Computed values

Calculations on SbGaO3 [Pnma] with MS-PBEl (remark: doubtful: it includes the strain energy of another functional's geometry) yield a formation energy of -1.3 eV/atom.
With SCAN, we obtain for Rb2O (rubidium oxide) [I4_1/amd] (remark: doubtful: it includes the strain energy of another functional's geometry) a formation energy of -0.9 eV/atom. Experiment gives Rb2O (antifluorite, Fm-3m) a formation enthalpy of -330 kJ/mol (298 K).
Calculations on Al2STe2 [Imm2] with HSE06 yield a formation energy of -0.7 eV/atom.
With PBEsol, we obtain for CoNi3Se4 [P-43m] a formation energy of -0.3 eV/atom.
Calculations on ZrPdSi [P-62m] with vdW-DF-C09 (remark: doubtful: it includes the strain energy of another functional's geometry) yield a formation energy of -1.0 eV/atom.
Calculations on HgZnSSe [P6_3mc] with HSE06 yield a formation energy of -0.6 eV/atom.
Calculations on Co5Si6 [Immm] with PET-OMat-S (machine-learned potential) yield a formation energy of -0.4 eV/atom.
With r2SCAN, we obtain for Ba2GaNbO6 [P4/mmm] a formation energy of -2.9 eV/atom.
Calculations on Ag2HgSiSe3Te [Cm] with PBEsol yield a formation energy of -0.2 eV/atom.
With PBEsol, we obtain for LaNi4Si [Cmmm] a formation energy of -0.6 eV/atom.
With PBEsol, we obtain for GeBi2Te4 [I-4m2] a formation energy of 0.0 eV/atom. In the lab, GeBi2Te4 (R-3m) shows a formation enthalpy of -149.8 kJ/mol, or -0.2218 eV/atom (298 K, EMF).
With PBEsol, we obtain for Y3InN2 [P6_3/mmc] a formation energy of -1.4 eV/atom.
Calculations on Y3Ru2In [P4/mmm] with HSE06 yield a formation energy of -0.5 eV/atom.
Calculations on Yb3PbC [Pm-3m] with BEEF-vdW yield a formation energy of -0.1 eV/atom.
Calculations on Ta5Mo2 [R-3m] with HSE06 (remark: doubtful: it includes the strain energy of another functional's geometry) yield a formation energy of -0.1 eV/atom.
Calculations on VNi2Se6 [C2/m] with r²SCAN+rVV10 yield a formation energy of -0.5 eV/atom.
With HSE06, we obtain for HgInSb [C2/m] (remark: doubtful: it includes the strain energy of another functional's geometry) a formation energy of 0.0 eV/atom.
With rev-vdW-DF2, we obtain for Hf2SnS5Te [P3m1] a formation energy of -1.2 eV/atom.
Calculations on Au2C2N2SeS [Pm] with RPA@r²SCAN (remark: doubtful: it includes the strain energy of another functional's geometry) yield a formation energy of 0.5 eV/atom.
Calculations on BeHg2ZnTe4 [R3m] with PET-MAD-S 1.6 (machine-learned potential) yield a formation energy of -0.3 eV/atom.
With PET-OMat-S (machine-learned potential), we obtain for SnHgS2 [P-3m1] (remark: doubtful: it relaxed to a cell whose proportions differ from the given one's by over 8%) a formation energy of -0.3 eV/atom.
With LDA, we obtain for LuFeSi [Cmcm] (remark: doubtful: it includes the strain energy of another functional's geometry) a formation energy of -0.7 eV/atom.
Calculations on SnO2 (tin dioxide) [Pbca] with PBEsol yield a formation energy of -1.7 eV/atom. Experiment gives SnO2 (P42/mnm) a formation enthalpy of -138.7 kcal/mol, or -2.005 eV/atom (298 K, CO/CO2 equilibrium).
With PBEsol, we obtain for In4B3P6Sb [R3m] a formation energy of 0.2 eV/atom.